Simulation summary

When a Cl atom (bonded to Si, and to Hf of the surface) of intact adsorbed Si2Cl6 on bare monoclinic HfO2(001) (coverage 0.95 per nm²) is calculated with PBEsol ΔSCF on r²SCAN+rVV10 geometries (remark: not checked against measurements; the surface is metastable, as it has a lower form; at best metastable, as a reacted form is lower), the EB(Cl 2p3/2) − EB(Cl 2p3/2, Cl bonded to Si in Si2Cl6 gas) is -1.24 eV.